r2SCAN on HSE06 geometries gives the V_O–V_Al pair in theta-Al2O3 (charge +1, spin 1, on the Al site with 4 O at a mean 1.77 Å and the O site with 3 Al at a mean 1.83 Å, about C1 symmetry, nucleus: Al with 6 O at 1.85 to 1.99 Å, 1.89 Å from the atom with the most spin, mean of 2 alike) an aluminum-27 nuclear quadrupole coupling eQV_zz/h of 3.18 MHz and a spin density integrated over the atom's Voronoi cell of -0.006 electrons.

DD-PBE0 on HSE06 geometries predicts that an As_N center in wurtzite AlN (space group P6_3mc, hexagonal) (charge +1, spin 1/2, about C3v symmetry, nucleus: Al with 4 N at 1.88 to 1.90 Å, 3.61 Å from the atom with the most spin, mean of 6 alike) has an aluminum-27 nuclear quadrupole coupling eQV_zz/h of -1.96 MHz and a spin density integrated over the atom's Voronoi cell of -0.001 electrons.